First-principles data

Formula  Space group  System  Theory  E_f [eV]
Ga2Ti2O7  P21/c  neutral Ga-on-Ti antisite, 44-atom cell, from the pure elements  MACE-MPA-0 (machine-learned potential)  4.70